DFT results

Calculations on rhombohedral magnesium rhodium ruthenium oxide MgRh2RuO6 (R3, rhombohedral) with r²SCAN yield an E_form of -1.37 eV per atom. With r²SCAN, we obtain for tetragonal strontium iron cobalt silicide SrFeCoSi2 (I-4m2, tetragonal) a shear modulus of 61.5 GPa, a Young's modulus of 141 GPa, a Poisson's ratio of 0.14, a density ρ of 5.05 g/cc, a bulk modulus −V(∂P/∂V) of 60.9 GPa and an elastic anisotropy index Aᵁ of 0.94. With r²SCAN, we obtain for HfPd5Al (P4/mmm) an E_form of -0.82 eV per atom. Calculations on monoclinic TlBiP2S6 (P21, monoclinic) with r²SCAN yield a m_h at 2° to the (100) plane normal of 0.87 m_0, a hole effective mass at 2 degrees from the crystallographic c direction of 4.7 m_0 and a m_h* (∥ b) of 5.0 m_0. With r²SCAN, we obtain for tetragonal samarium cobalt boride SmCo2B2 (I4/mmm, tetragonal) a ratio of absorption cross-section to particle volume for a small sphere suspended in water at wavelengths of 400 to 700 nm of 20 μm²/μm³ and a ratio of absorption cross-section to particle volume for a small sphere suspended in water at wavelengths of 700 to 1350 nm of 5.6 μm²/μm³. Calculations on triclinic C8H12ClN3O (P-1, triclinic) with r2SCAN + spin-orbit coupling yield a hole-band spin splitting of 0.00 meV, a valence-band spin-splitting coefficient α of 0.00 eV Å, a spin-splitting energy ΔE (CB) of 0.00 meV and a CB spin-splitting coefficient α of 0.00 eV Å. Calculations on PuP2O7 (Pa-3) with r²SCAN yield a total magnetic moment per atom of 0.40 μB/atom. Calculations on orthorhombic zinc tantalum oxide Zn4Ta2O9 (Pbcn, orthorhombic) with r²SCAN yield an atomization energy per atom with SOC of 5.39 eV per atom. With r²SCAN, we obtain for trigonal Ba2Sr3CaMg2Si4O16 (P3m1, trigonal) a shortest Si–O bond length of 1.60 Å, a shortest Mg–O bond length of 2.06 Å, a shortest Ca–O bond length of 2.26 Å, a shortest Sr–O bond length of 2.34 Å and a shortest Ba–O bond length of 2.77 Å. As measured, Pd2Si (P-62m) has a Debye temperature of 337 K (calorimetric, low-temperature specific heat). Calculations on Pd2Si (I4/mmm) with r²SCAN (remark: metallic, and in good metals electrons carry most of the heat) yield a carrier thermal conductivity at room temperature according to the Wiedemann–Franz law of 120 W/(m K), a bulk-to-shear modulus ratio of 3.90, a speed of longitudinal sound waves of 5.20 km s⁻¹, a S-wave velocity V_S of 2.27 km s⁻¹, a mean sound velocity v_m of 2.57 km s⁻¹, a Debye temperature of 308 K and a κ_ph,min of 0.88 W/(m K). Calculations on hexagonal CaMgPt intermetallic (P-62m, hexagonal) with r²SCAN yield a wavelength of the reflectance dip of 410 nm and a reflectivity at the dip of 40 %. With r2SCAN shifted to the HSE06 gap + spin-orbit coupling, we obtain for monoclinic sodium lead scandium chloride NaPb2ScCl8 (P2/m, monoclinic) a direct-transition absorption onset at α = 1 × 10⁴ cm⁻¹ of 4.13 eV, a theoretical absorption threshold measured from the band-gap energy of 0.13 eV, a direct-transition absorption onset at α = 10 × 10⁴ cm⁻¹ of 4.36 eV, a linear absorption coefficient (direct transitions, 589 nm) of 0.00 per μm and a photovoltaic efficiency limit of a 0.5 μm film from direct optical transitions of 0.0 %. With r²SCAN, we obtain for rhombohedral Sc4Ru2PdCu intermetallic (R-3m, rhombohedral) a ħω_p (intraband, unscreened) of 4.39 eV, a lowest-energy plasmon of 12.45 eV, a plasmonic quality factor −ε_1/ε_2 at 633 nm of 0.35, a solar absorptance α_s (opaque) of 40 %, a fraction of daylight transmitted by a 10-nm-thick film of 37 % and a hyperbolic bandwidth of 0.00 eV. Calculations on Zr2Nb3W (R-3m) with r²SCAN yield an average Bader volume of Zr of 16.4 Å³, an average Bader volume of Nb of 20.0 Å³ and an average Bader volume of W of 25.3 Å³. Calculations on orthorhombic Sc3ZrSn2 intermetallic (Cmmm, orthorhombic) with r²SCAN yield a number of electrons in occupied 5p states per Sn atom of 3.3 and an E_F-referenced center of mass of the occupied Sn 5p partial DOS of -2.46 eV. With r²SCAN, we obtain for RbLaTa2O7 (P4/mmm) a pressure derivative of the band gap of 10.1 meV/GPa, a theoretical bandgap volume deformation potential α_V of -0.83 eV and a bulk modulus −V(∂P/∂V) of 81.7 GPa. With r2SCAN+rVV10, we obtain for rhombohedral Sr8AsP3Br4 (R-3m, rhombohedral) an electric field gradient V_zz at As of 4.16 ×10²¹ V/m², an asymmetry parameter of the electric field gradient at As of 0.00, a size of the As NMR quadrupolar coupling C_Q of 31.2 MHz, a highest-frequency As NQR line of 15.6 MHz, an electric field gradient V_zz at P of 1.74 ×10²¹ V/m² and an asymmetry parameter of the electric field gradient at P of 0.16. With r²SCAN, we obtain for Hf4RuRh3 (I4/mmm) a shortest Hf–Rh bond length of 2.77 Å and a shortest Hf–Ru bond length of 2.81 Å. With r2SCAN+rVV10, we obtain for trigonal lithium thorium iodide Li2ThI6 (P-31c, trigonal) an electric field gradient V_zz at Th of 2.24 ×10²¹ V/m², an asymmetry parameter of the electric field gradient at Th of 0.00, a size of the Th NMR quadrupolar coupling C_Q of 168 MHz, a highest-frequency Th NQR line of 50.5 MHz, an electric field gradient V_zz at I of 5.79 ×10²¹ V/m² and an asymmetry parameter of the electric field gradient at I of 0.22. Calculations on CsCl-type NiIn with r²SCAN yield a bulk modulus B_0 of 137 GPa. With r2SCAN+rVV10, we obtain for tetragonal silver scandium gallium selenide Ag2ScGaSe4 (I-4, tetragonal) an electron effective mass m* of 0.87 m_0. With r2SCAN+rVV10, we obtain for orthorhombic barium silver plutonium sulfide Ba2AgPuS5 (Cmc21, orthorhombic) a resistivity–mean free path product along the worst axis of 378 ×10⁻¹⁶ Ω m² and a spin polarization of the current of -15 %. With r²SCAN, we obtain for tetragonal strontium iridium platinum arsenide Sr2Ir3PtAs4 (P-4m2, tetragonal) a magnitude of the Ir spin magnetic moment with spin-orbit coupling of 0.00 μ_B. Calculations on tetragonal sodium manganese scandium fluoride NaMnScF6 (P42nm, tetragonal) with r2SCAN+U shifted to the HSE06 gap yield a direct-transition absorption onset at α = 1 × 10⁴ cm⁻¹ of 6.03 eV, a theoretical absorption threshold measured from the band-gap energy of 0.15 eV, a direct-transition absorption onset at α = 10 × 10⁴ cm⁻¹ of 7.43 eV, a linear absorption coefficient (direct transitions, 589 nm) of 0.00 per μm and a photovoltaic efficiency limit of a 0.5 μm film from direct optical transitions of 0.0 %.